amorphous SiO$_2$ surface with an OH density of 4.1 nm⁻², etch step (*O)2SiF2 + HF(g) → (*O)SiF3 + *OH (HF breaking the Si-O back bond), initial bond lengths at one Si site: Si–F 1.58 and 1.58 Å, Si–O 1.59 and 1.61 Å, cell area 1.45 nm²
functional: RPBE//r2SCAN+rVV10
remark: not checked against measurements; one patch of a glass that a learned potential made; one site of one small amorphous model; the surface is metastable, as it has a lower form
adsorption energy of the unreacted molecule (negative = exothermic): -0.33 eV